Calculated properties

Formula & System & Functional & Remark & Ground-state QTAIM charge of Mo [e] & Final-state partial charge on Mo from Bader analysis, including the charge of the core hole [e] \\
\hline
clean (110) surface of molybdenum & surface Mo atom (bonded to 2 H and 10 Mo; level with the adsorbate-free surface's top heavy atom) beside the adsorbed product of the step H2 → H* + H* (H2 dissociates at a bond to H), adsorption density 0.89 nm⁻² & r2SCAN on r2SCAN+rVV10 geometries & the product may have lower forms & 0.28 & -0.17 \\